Calculated properties

[r2SCAN+rVV10] BaBe2As2 (space group #164): net magnetization = 0.00 Bohr magnetons per atom
[r2SCAN meta-GGA] Y2Ir7 (space group #194): net magnetization = 0.00 Bohr magnetons per atom